Crystal & Space group & Functional & Formation energy [eV/atom] \\
\hline
TaCo4Cu & F-43m & DFT-PBEsol & -0.10 \\
Ru2Pt3 & R-3m & SevenNet-0 (machine-learned potential) & 0.05 \\